Calculated properties

formula	space group	case	method	remark	result	experiment
BaIrIn	P2<sub>1</sub>/c, monoclinic	Mössbauer signal from 193Ir nuclei	r2SCAN	-	quadrupole splitting (Ir) 3.96 mm/s; field gradient Vzz (Ir) 24.2 ×10²¹ V/m²; field gradient's asymmetry (Ir) 0.61	-
BiI2Br	C2/m	-	r²SCAN+rVV10	-	rms displacement at 298 K (Br, a) 0.199 Å; rms displacement at 298 K (Br, b) 0.155 Å; rms displacement at 298 K (Br, c) 0.195 Å	-
Y3Mg2Ir2PtZn	Amm2	-	r2SCAN	-	lowest plasmon 12.80 eV	-
T′-phase La<sub>2</sub>CuO<sub>4</sub>	-	-	r2SCAN	The state that began with all its spins parallel has lost its moments, and lies 41 meV per spin above this order in r2SCAN, which is far less than parallel spins do in the model. So its spins don't follow the model, and none of these values can be relied on	Neel temperature 140 K	Néel temperature 325 K (K2NiF4 type)
Zr<sub>2</sub>IrPdCu<sub>2</sub>Al<sub>2</sub>	P-4m2, tetragonal	-	r2SCAN	-	quadrupole coupling size (Ir) 62.4 MHz; highest NQR line (Ir) 31.2 MHz	-
La<sub>4</sub>Ag<sub>2</sub>C	C2/m, monoclinic	-	r2SCAN	-	volume 27.8 Å³/atom	-
Ni<sub>3</sub>PdPt<sub>3</sub>	R-3, rhombohedral	-	r2SCAN	-	field gradient's asymmetry (Ni) 0.38	-
ThAu	Cmcm, orthorhombic	-	r2SCAN	-	field gradient's asymmetry (Th) 0.26; field gradient Vzz (Au) 24.0 ×10²¹ V/m²; field gradient's asymmetry (Au) 0.50	-
Imm2 Cu2SnTe3(101) on P-62m CaAgAs(10-10)	-	-	r²SCAN+rVV10 with HSE06 band edges	this method failed a lab check: a barrier's change between two metals on one substrate	electron barrier 0.20 eV; hole barrier -0.14 eV	-
V<sub>2</sub>Te<sub>2</sub>O<sub>7</sub>F<sub>2</sub>	P-1, triclinic	temp. 300 K	r²SCAN+U+rVV10	-	median lifetime (heat carriers along the best direction) 5.8 ps	-
SrPtSn<sub>4</sub>	Cmcm, orthorhombic	-	r2SCAN	-	field gradient Vzz (Pt) 5.21 ×10²¹ V/m²; field gradient's asymmetry (Pt) 0.21	-
rhombohedral LaAlO<sub>3</sub>	R-3c, rhombohedral	calcium–hydrogen complex (Ca<sub>La</sub>–H<sub>i</sub>)	r2SCAN	-	binding energy (positive if they attract) (Ca_La(-1) + H_i(+1) → Ca_La–H_i(0)) 0.48 eV; binding energy (positive if they attract) (Ca_La(-1) + H_i(-1) → Ca_La–H_i(-2)) -0.10 eV	-
Sr<sub>2</sub>Au<sub>6</sub>SnSi	Pmmn, orthorhombic	-	r2SCAN	-	field gradient's asymmetry (Si) 0.80	-
Ga2Al2As2O9	Pbam	V on As's site, in the growth that favours it most	r²SCAN with HSE06 band edges	-	formation energy with Fermi level at valence band top (charge +2) -0.64 eV; formation energy with Fermi level at valence band top (charge +1) 0.12 eV; formation energy with Fermi level at valence band top (charge -2) 9.72 eV	-
C13H8AuN3S2	C2, No. 5	recoil-free γ-ray resonance absorption by gold-197	r²SCAN+rVV10	-	quadrupole splitting (Au) 2.59 mm/s; field gradient Vzz (Au) 22.9 ×10²¹ V/m²; field gradient's asymmetry (Au) 0.65	-
C<sub>15</sub>H<sub>10</sub>Cl<sub>3</sub>HgN<sub>3</sub>O	P-1, triclinic	-	r²SCAN+rVV10	-	field gradient Vzz (Hg) -48.5 ×10²¹ V/m²; field gradient's asymmetry (Hg) 0.66; quadrupole coupling size (Hg) 454 MHz; highest NQR line (Hg) 243 MHz; field gradient's asymmetry (O) 0.17	-